First-principles data

According to r²SCAN, In3AsSb2 (Imm2) has a lowest optical phonon at the zone centre (negative if imaginary) of 43.20 cm⁻¹.
At the SevenNet-l3i5 (machine-learned potential) level, WRe (Cmmm) (-1% biaxial strain in the (100) plane) (remark: without LO-TO splitting) shows a highest zone-center phonon frequency of 222 cm⁻¹.
At the GGA-PBEsol level, Sc3Al2N5 (C2/m) (-1.5% biaxial strain in the (100) plane) (remark: doubtful: the gap is so narrow that the bands may be inverted) shows a hole mass (harmonic mean over directions) of 0.415 m_e.
According to GGA-PBEsol, SrFePt (Imma) has a density of states within about 0.2 eV of the Fermi level of 0.784 states/eV per atom, a spin polarisation near the Fermi level of -50.98 % and a largest spin moment on one atom of 2.627 μB.